## LuScFe₈B₂ (P6/mmm)
phonons alone in PBEsol, with the spins held in order, at 300 K results
ρph(300 K): 33.51 μΩ cm
phonon-limited electron mean free path at room temperature: 4.8 nm